Simulation summary

Formula  Space group  System  Theory  ρ(300 K) for 8 nm × 8 nm wire (r2SCAN, SOC-corrected where applicable) [uOhm cm]
beta1-NiZn  P4/mmm  spin-orbit: if heavy  r²SCAN  10.6